Task: estimate the r²SCAN result for Au3NbSeS2Te in Cm.
Answer: formation energy per atom -0.4 eV/atom

Q: What does HSE06 give for Ga2LaBaGe2 in P-3m1 (remark: doubtful: it includes the strain energy of another functional's geometry)?
A: The formation energy per atom is -0.7 eV/atom.

Task: estimate the LDA result for Pd3CaSr2Si6 in C2/m.
Answer: formation energy per atom -0.7 eV/atom

Q: What does GGA-PBEsol give for ordered AgTlS1.5Se0.5 in C2?
A: The formation energy per atom is -0.2 eV/atom.

Task: estimate the GGA-PBEsol result for ordered Ga0.5Al1.5NAs in P3m1.
Answer: formation energy per atom -0.4 eV/atom

Q: What does r²SCAN give for InAlBP3 in Pmn21?
A: The formation energy per atom is -0.3 eV/atom.

Q: What does r2SCAN+D3(BJ) give for HfK2TeO6 in Fm-3m?
A: The formation energy per atom is -2.3 eV/atom.

Q: What does LDA give for YNi4Ga in Cmmm?
A: The formation energy per atom is -0.5 eV/atom.

Q: What does HSE06 give for PbHg2GeP4 in I-4?
A: The formation energy per atom is 0.1 eV/atom.

Q: What does PET-OMAD-S (machine-learned potential) give for ordered Ga0.125Al0.875P in P3m1?
A: The formation energy per atom is -0.5 eV/atom.

Q: What does r²SCAN give for Cd5ZnSSe5 in R3?
A: The formation energy per atom is -0.8 eV/atom.

Task: estimate the r²SCAN result for ZrWAlC in P-3m1.
Answer: formation energy per atom -0.4 eV/atom

Q: What does BLYP give for ScGaAl2N4 in Pmm2 (remark: doubtful: it includes the strain energy of another functional's geometry)?
A: The formation energy per atom is -1.2 eV/atom.

Task: estimate the LDA result for AgNaY2Sr2Se6 in Amm2 (remark: doubtful: it includes the strain energy of another functional's geometry).
Answer: formation energy per atom -1.6 eV/atom

Task: estimate the r²SCAN result for LuAc3O6 in Cm.
Answer: formation energy per atom -3.6 eV/atom

Task: estimate the MACE-MPA-0 (machine-learned potential) result for NbInO4 in Cmmm.
Answer: formation energy per atom -2.3 eV/atom

Q: What does GGA-PBEsol give for Ga3BNAs3 in Amm2?
A: The formation energy per atom is -0.1 eV/atom.

Task: estimate the MS0 result for PbHgS in P3m1.
Answer: formation energy per atom -0.2 eV/atom

Q: What does r2SCAN+rVV10 give for Al2CuZr2 in P4/mbm (remark: doubtful: it includes the strain energy of another functional's geometry)?
A: The formation energy per atom is -0.4 eV/atom.

Q: What does vdW-DF2 give for InAl2Y6Mg3 in Immm (remark: doubtful: it includes the strain energy of another functional's geometry)?
A: The formation energy per atom is -0.3 eV/atom.

Task: estimate the LDA result for Sc2TiGaO in P4/mmm (remark: doubtful: it includes the strain energy of another functional's geometry).
Answer: formation energy per atom -1.6 eV/atom

Task: estimate the HSE06 result for GaAlZnSe2STe in P1.
Answer: formation energy per atom -0.8 eV/atom

Q: What does TM give for thortveitite-type In2Si2O7?
A: The formation energy per atom is -2.4 eV/atom.

Q: What does MACE-MPA-0 (machine-learned potential) give for MgSr2BaTe4 in P2/m?
A: The formation energy per atom is -1.5 eV/atom.